DFT results

indium vacancy after addition of 2 H in the near-interface region of Al₂O₃ (amorphous) on In₂O₃(001) (bixbyite), 3.7 Å past interface 1 into the bixbyite In₂O₃ by r²SCAN (remark: one site in one model; not checked against measurements) => binding energy (positive if bound) relative to 2 separate atoms of interstitial H 7.3 Å into the bixbyite In2O3 (Fermi level at the VBM of bixbyite In2O3) 1.36 eV, binding energy (positive if bound) relative to 2 separate atoms of interstitial H 7.3 Å into the bixbyite In2O3 (Fermi level at mid-gap of bixbyite In2O3) 3.31 eV, binding energy (positive if bound) relative to 2 separate atoms of interstitial H 7.3 Å into the bixbyite In2O3 (Fermi level at the CBM of bixbyite In2O3) 3.94 eV